LaCoPN [P4/nmm] by r²SCAN -> wavelength of the reflectance dip 670 nm, dip reflectance 24 %
trigonal Pd2YBaP2 [P-3m1] by r²SCAN -> wavelength of the reflectance dip 410 nm, dip reflectance 23 %
La6Te3SeS2 [C2/m] by r²SCAN+rVV10 -> wavelength of the reflectance dip 510 nm, dip reflectance 15 %
cubic Ir4Sr3Si4 [I-43m] by r²SCAN -> wavelength of the reflectance dip 420 nm, dip reflectance 30 %